At the PBEsol+SOC level, SrMn2P2 [Fmmm] shows a magnetic moment of 0.54 μ_B/atom.
At the r2SCAN+SOC level, B2 FeV (-3% biaxial strain in the (001) plane, other dimensions held) (remark: doubtful) shows a magnetic moment of 0.41 μ_B/atom. As measured, unstrained FeV (CuZn type, Pm-3m) has a saturation moment per atom of 0.49 μB (0 K, ordered state).
At the LDA (VWN) level, L12 TiCo3 (+0.75% biaxial strain in the (001) plane) shows a magnetic moment of 0.00 μ_B/atom.
At the rMS-RPBEl level, L12 Fe3Ga [Pm-3m] (+4.5% shear strain between [001] and [110]) shows a magnetic moment of 1.78 μ_B/atom.
At the r²SCAN level, MnNi7 [Fm-3m] shows a magnetic moment of 1.05 μ_B/atom.
At the HSE level, ordered CuFeTe1.5S0.5 [C2] (remark: not the ground state) shows a magnetic moment of 0.75 μ_B/atom.
At the vdW-DF2 level, VF4 [P2_1/c] shows a magnetic moment of 0.20 μ_B/atom.
At the GGA-PBEsol level, Sr2CrNbO6 [C2/m] (at 4 GPa) (remark: not the ground state) shows a magnetic moment of 0.30 μ_B/atom.
At the r²SCAN level, ZnNiO2 [Pmmm] shows a magnetic moment of 0.00 μ_B/atom.
According to PBEsol+SOC, TaNbMn [Imma] has a magnetic moment of 0.21 μ_B/atom.
According to LDA, PtNO2F6 [Cmmm] (at 6 GPa) has a magnetic moment of 0.09 μ_B/atom.
According to r²SCAN, NaTbO2 [I4_1/amd] (+1% biaxial strain in the (001) plane) has a magnetic moment of 1.50 μ_B/atom.
At the HSE level, NiGaP [F-43m] (on the lattice of NiAlP) shows a magnetic moment of 0.00 μ_B/atom.
According to HISS, FeCo2Ga4 [I4/mmm] (remark: doubtful: the cell isn't fully relaxed) has a magnetic moment of 0.78 μ_B/atom.
At the GGA-PBEsol level, NdGeBi [Cmcm] shows a magnetic moment of 1.10 μ_B/atom.
According to r2SCAN+SOC, ZrV2S3Se3 [P3m1] has a magnetic moment of 0.23 μ_B/atom.